Computed values

1. Ta₈Mo [I4/mmm, tetragonal]: vdW-DF-C09 density of states within about 0.2 eV of the Fermi level 1.144 states/eV per atom
2. Pt2Ni2CoRu3 [I4mm]: MS0 net magnetic moment 0.45 μB/atom
3. W₄VB₆ [Cmmm, orthorhombic]: rev-vdW-DF2 density of states within about 0.4 eV of the Fermi level 0.392 states/eV per atom
4. Pb₂FeAsO₆ [Fm3̄m, cubic]: PET-OMat-S (machine-learned potential) (remark: not the ground state) bulk modulus 159 GPa